fluorinated monoclinic HfO2(-111), with 18.3 F per nm², N atom (bonded to 2 C and Si) of intact adsorbed SiH3(NiPr2), coverage 0.76 per nm² by HSE06 ΔSCF on r2SCAN+rVV10 geometries (remark: not checked against measurements; the surface is metastable, as it has a lower form; a bond of the surface opens) -> N 1s BE shift from the gas-phase SiH3(NiPr2) value for N with bonds to 2 C and Si 0.23 eV
gallium arsenide, Ga–S complex (Ga_As–S_As), in its lowest form at each charge by r2SCAN -> algebraically smallest eigenvalue of P_ij, the elastic dipole tensor, in the -1 charge state with E_F at the valence-band edge (positive if the crystal expands) 0.2 eV, middle principal elastic dipole moment at charge -1, Fermi level at VBM (sign convention: positive expands the crystal) 0.8 eV, most positive principal value of the elastic dipole tensor for charge state -1, Fermi level pinned at the VBM (positive for an expansive defect) 1.5 eV
H-elimination step cyclo[CH2CH2CH2CH2CH]* → cyclo[CH2CH2CH2CHCH]* + H* on an Pt(111) slab by harmonic transition-state theory on rev-vdW-DF2 (remark: this method missed its lab check on barriers) -> log10(k_f/s⁻¹) at 200 °C 8.6, log10(k_f/s⁻¹) at 300 °C 9.4, log10(k_f/s⁻¹) at 400 °C 9.9, 300 °C reverse rate constant per site at unit coverages, log10(k/s⁻¹) 4.9
the aqueous cleavage of the Al-Sb bond of AlCl2(H2O)-SbH2 (a cluster model of AlSb) by acid hydrolysis with H3O⁺, 3 further explicit waters, etchant at 1 mol/L, an alternative to the lowest path found, hydrolysis by ωB97M-V/C-PCM//B3LYP-D4 (remark: this method missed its lab check; the metal has fewer neighbors than in many solids, so may react far more easily than its film; the metal may hold too few waters; ωB97M-V's barriers on metals are below measured ones) -> Gibbs energy of activation at 25 °C taken as the largest increase from the reactants or any preceding minimum 49.2 kJ mol⁻¹
single Zr-for-Co substitution 3.0 Å under the mixed Co–Si termination of CoSi(100) by BEEF-vdW on rescaled rev-vdW-DF2 geometries (remark: the same calculation in rev-vdW-DF2 missed its lab check on pure metals) -> energy of segregation from the corresponding site 4.3 Å deep to this site (negative if favorable) -1.11 eV
hafnium silicate (space group I41/amd), Y–H complex (Y_Hf–H_i), charge +1, spin 1/2, about C1 symmetry, nucleus: Y with 8 O at 2.14 to 2.63 Å and 1 H at 2.62 Å, part of the defect, 2.63 Å from the atom with the most spin by DD-PBE0 on HSE06 geometries (remark: the isotropic part lacks core polarization) -> isotropic part of the ⁸⁹Y hyperfine tensor 3.69 MHz, ⁸⁹Y uniaxial hyperfine constant (A∥ − a_iso)/2 -1.00 MHz
reaction AlH2(N(CH3)2)* → AlH2* + N(CH3)2* on Al-terminated D023-ZrAl3(110) by rev-vdW-DF2 (remark: this method puts whole depositions too far uphill) -> Δ_rE for separately adsorbed species 0.05 eV
single manganese adatom on rhodium (111) subjected to 3% in-plane biaxial compression by r2SCAN+rVV10 (remark: this method missed its lab check on metal adatoms; the slab's magnetism may be an artefact) -> adsorption energy relative to the free atom (negative = bound) -3.654 eV